Computed values

| Crystal | Space group | System | Theory | Remark | Result |
|---|---|---|---|---|---|
| Ba₃BiAs₄ | Immm | +0.75% axial strain in the [001] direction | DFT (r2SCAN) | - | density of states within about 0.2 eV of the Fermi level 0.316 states/eV per atom; energy relative to the unstrained cell 0.230 meV/atom; uniaxial stress, positive in tension 0.350 GPa |
| TiVCr₂N₄ | Pmmm | pressure: 6 GPa | TASK | - | density of states within about 0.2 eV of the Fermi level 0.459 states/eV per atom; spin polarisation near the Fermi level 58.59 %; largest spin moment on one atom 3.083 μB |
| NbMnRhAl | F4̄3m | - | DFT (LDA) | - | density of states within about 0.2 eV of the Fermi level 0.107 states/eV per atom |
| Ta₅Mn₄Ni | P4/mmm | under biaxial strain of +3% in the (001) plane | DFT (r2SCAN) | doubtful | density of states within about 0.2 eV of the Fermi level 0.569 states/eV per atom |